Simulation summary

LAK on r²SCAN geometries run on InGaZnO4 with an amorphous structure, O atom (bonded to 2 In and 1 Zn; 2.97 Å from the defect) at an O vacancy holding one H (charge +1; as H on metal; the missing O was bonded to 2 In, 1 Ga and 1 Zn; nearest metals In at 2.0 Å, Zn at 2.1 Å, Ga at 2.2 Å, In at 2.8 Å and Zn at 3.2 Å) (remark: such values missed their lab check; a learned potential made the glass) finished: nuclear quadrupole coupling constant C_Q of ¹⁷O = 5.01 MHz